Simulation summary

HSE06 predicts that Y₈IrZn₂ in C2/m, no. 12 has a density of states within about 0.4 eV of the Fermi level of 0.592 states/eV per atom.